DFT results

Cu2HgGeTe2SSe (Cm), +1.2% axial strain in the [001] direction by PET-MAD-S 1.6 (machine-learned potential) (remark: without LO-TO splitting) -> top zone-centre optical mode 294 cm⁻¹
intermetallic ScZrCo4 (F-43m) by WC -> ΔEf -0.40 eV/atom
ZrVNiSi3 (Amm2) by r²SCAN (remark: without LO-TO splitting) -> top zone-centre optical mode 407 cm⁻¹
BaSrBiF (P4/nmm) by LDA -> average volume per atom 30.3 Å³ per atom
intermetallic Sr4Zn (I4/mmm) by r²SCAN -> density of electronic states g(E) within roughly 0.2 eV on either side of the Fermi level 0.968 states/eV per atom, G_Hill 10.11 GPa, isotropic Young's modulus in the Voigt–Reuss–Hill (VRH) scheme 25.04 GPa, stiffness matrix element C11 35.27 GPa, stiffness matrix element C12 2.06 GPa, stiffness matrix element C13 10.01 GPa
Si2GeGa (Cm) by r²SCAN -> mass density 4.249 g/cm³, average nearest-neighbor distance ⟨dNN⟩ 2.411 Å, lattice constant a 6.605 Å, cell parameter along the b axis 4.596 Å, length of lattice vector c 5.529 Å, conventional unit-cell parameter β 112.4 °
BaAgBiTe3 (barium silver bismuth telluride) (P21/m) by mTASK -> computed VBM–CBM gap 1.38 eV
ZnTl2Se4 (P-42m) by mBJ -> hole conductivity effective mass (directional harmonic mean) 0.276 m0
KInO2 (potassium indium oxide) (P63/mmc), -1% (11-20) biaxial strain by N12 -> static dielectric constant κ 9.9
ZnInAlSeTe3 (P1) by LDA -> ΔEf -0.44 eV/atom
ordered In0.8Ga0.2P0.6As0.4 (R3m), +1.5% axial strain in the [11-20] direction by r²SCAN -> lowest optical-branch frequency at the BZ center (negative for an imaginary mode) 35.01 cm⁻¹
AlBNP (Pmc21), +3% (100) biaxial strain by r²SCAN -> lowest optical-branch frequency at the BZ center (negative for an imaginary mode) 178.8 cm⁻¹, Tr(κL)/3 at 300 K 52.49 W/mK, lattice thermal conductivity (κxx + κyy + κzz)/3 at 300 K with one isotope per element 52.98 W/mK